Simulation summary

Compound & Space group & Functional & Calculated G0W0+SOC direct band gap [eV] & Calculated minimum direct gap minus fundamental gap from G0W0 with spin-orbit coupling [eV] \\
\hline
ZnGaGeAs3 & C2221 & G0W0 from r2SCAN (with r2SCAN's spin-orbit coupling added) & 1.06 & 0.00 \\